DFT results

[detailed balance with unit sticking on RPBE//rev-vdW-DF2] SiO/Mo(321) (remark: the same calculation in rev-vdW-DF2 missed its lab check on binding energies): log10 of the desorption rate constant in s⁻¹ at 200 °C = -24.0, log10 of the desorption rate constant in s⁻¹ at 300 °C = -17.0, log10 of the desorption rate constant in s⁻¹ at 400 °C = -12.0